DFT results

r2SCAN run on Ba2HgAsBi [Cc], neutral H interstitial, 30-atom cell, from the pure elements finished: defect formation energy = 0.7 eV
PET-MAD-S 1.6+D3(BJ) (machine-learned potential) run on HgZnSe2 [Pmn21], neutral Zn vacancy, 32-atom cell, from the pure elements finished: defect formation energy = 3.0 eV
HSE06 run on CuPtScMg [F-43m, #216], neutral copper monovacancy, pure-element reservoirs, 32-atom supercell (remark: doubtful: it includes the strain energy of another functional's geometry) finished: defect formation energy = 0.3 eV
N12 run on In3Sc2YN6 [Pmm2, #25], neutral indium monovacancy (site 3 of 3), pure-element reservoirs, 24-atom supercell (remark: doubtful) finished: defect formation energy = 3.9 eV
LDA run on Pt3PdSr2Sb4 [P-4m2, #115], neutral palladium-on-antimony antisite (site 3 of 3), pure-element reservoirs, 30-atom supercell (remark: doubtful: it includes the strain energy of another functional's geometry) finished: defect formation energy = 2.1 eV
vdW-DF-cx run on Al2ZrSc9 [P4/mmm, #123], neutral zirconium-on-scandium antisite (site 3 of 4), pure-element reservoirs, 24-atom supercell (remark: doubtful: it includes the strain energy of another functional's geometry) finished: defect formation energy = 0.0 eV
PBEsol run on MgAg3 [C2/m], neutral Mg-on-Ag antisite (site 3 of 3), 32-atom cell, Ag-rich finished: defect formation energy = 0.6 eV
WC run on Co2RuW [P4/mmm, #123], neutral tungsten-on-ruthenium antisite, pure-element reservoirs, 32-atom supercell (remark: doubtful: it includes the strain energy of another functional's geometry) finished: defect formation energy = 0.6 eV
HSE06 run on ZnNi4Y2As3 [P-4m2, #115], neutral arsenic monovacancy (4-fold site), pure-element reservoirs, 30-atom supercell (remark: doubtful: it includes the strain energy of another functional's geometry) finished: defect formation energy = 3.3 eV
HSE06 run on Ga7InP5As3 [Cm, #8], neutral indium-on-arsenic antisite (site 2 of 3), pure-element reservoirs, 32-atom supercell (remark: doubtful: it includes the strain energy of another functional's geometry) finished: defect formation energy = 3.0 eV
r²SCAN+D3(BJ)-ATM run on sodium hexafluorobismuthate [R-3, #148], neutral sodium monovacancy, pure-element reservoirs, 32-atom supercell (remark: doubtful: it includes the strain energy of another functional's geometry) finished: defect formation energy = 8.4 eV
BEEF-vdW run on CsNa2P [Pmmn], neutral Na interstitial, 32-atom cell, from the pure elements finished: defect formation energy = 1.3 eV
LDA run on Ni5Si2 [Cccm, #66], neutral silicon monovacancy, in the silicon-rich limit, using a cell of 28 atoms (remark: doubtful: it includes the strain energy of another functional's geometry) finished: defect formation energy = 3.6 eV
MACE-MPA-0+D3(BJ) (machine-learned potential) run on CdZn2SSe2 [I-4m2], neutral Zn-on-Cd antisite, 30-atom cell, from the pure elements finished: defect formation energy = -0.2 eV
r2SCAN run on In2YRbI6 [R3, #146], neutral indium monovacancy (site 2 of 2), pure-element reservoirs, 30-atom supercell finished: defect formation energy = 0.8 eV
r2SCAN run on GaCu2Hf2 [P4/mbm, #127], neutral interstitial copper, pure-element reservoirs, 30-atom supercell finished: defect formation energy = 0.8 eV
LDA run on W4STe7 [P3m1, #156], neutral tellurium monovacancy (site 3 of 7), pure-element reservoirs, 36-atom supercell (remark: doubtful: it includes the strain energy of another functional's geometry) finished: defect formation energy = 3.0 eV
PBEsol run on rhombohedral scandium fluoride [R-3c, #167], neutral hydrogen interstitial, in the scandium-rich limit, using a cell of 32 atoms finished: defect formation energy = 2.3 eV
r2SCAN run on GaCoFeV [F-43m, #216], neutral gallium monovacancy, pure-element reservoirs, 32-atom supercell (remark: doubtful) finished: defect formation energy = 3.0 eV
r2SCAN run on Al6IrLa [P4/mmm, #123], neutral iridium monovacancy, pure-element reservoirs, 32-atom supercell finished: defect formation energy = 3.8 eV
LDA run on ZnCd3Se4 [P-43m, #215], neutral zinc-on-cadmium antisite, pure-element reservoirs, 32-atom supercell finished: defect formation energy = -0.1 eV
r2SCAN run on YGe [C2/c, #15], neutral germanium-on-yttrium antisite, in the germanium-rich limit, using a cell of 32 atoms finished: defect formation energy = 1.2 eV
r²SCAN+rVV10+SOC run on NiMoSrP2 [I-4m2, #119], neutral strontium monovacancy, pure-element reservoirs, 25-atom supercell (remark: doubtful: it includes the strain energy of another functional's geometry) finished: defect formation energy = 3.1 eV
HSE06 run on Ti5TaAl2C4 [P-3m1], neutral Ti vacancy (site 1 of 3), 48-atom cell, from the pure elements (remark: doubtful: it includes the strain energy of another functional's geometry) finished: defect formation energy = 5.4 eV
r²SCAN+SOC run on Ge13Si [R3, #146], neutral germanium monovacancy (site 2 of 5), in the silicon-rich limit, using a cell of 42 atoms (remark: doubtful: it includes the strain energy of another functional's geometry) finished: defect formation energy = 2.9 eV
BEEF-vdW run on Bi2K2RbCs3 [P3m1, #156], neutral potassium monovacancy (9-fold site), pure-element reservoirs, 32-atom supercell (remark: doubtful: it includes the strain energy of another functional's geometry) finished: defect formation energy = 0.9 eV
PBEsol run on NbHf2C3 [I4/mmm, #139], neutral hafnium monovacancy, pure-element reservoirs, 30-atom supercell finished: defect formation energy = 8.0 eV
PBEsol run on Zn3HgSTe3 [P3m1, #156], neutral zinc monovacancy (next to 3 S and 1 Te), pure-element reservoirs, 32-atom supercell (remark: doubtful) finished: defect formation energy = 1.7 eV
r2SCAN run on Sc3Sb2Te [P63/mmc, #194], neutral tellurium-on-scandium antisite (next to 6 Sb), pure-element reservoirs, 48-atom supercell finished: defect formation energy = 5.2 eV
r2SCAN run on La2CaSe4 [P2/m, #10], neutral selenium monovacancy (5-fold site), pure-element reservoirs, 28-atom supercell finished: defect formation energy = 5.0 eV
PET-MAD-S 1.6 (machine-learned potential) run on Mg6CuGa2 [P-62m], neutral Ga-on-Mg antisite (12-fold site), 27-atom cell, from the pure elements finished: defect formation energy = -0.1 eV
HSE06 run on In6AlSb7 [R3], neutral Sb vacancy (site 3 of 3), 42-atom cell, from the pure elements (remark: doubtful: it includes the strain energy of another functional's geometry) finished: defect formation energy = 3.2 eV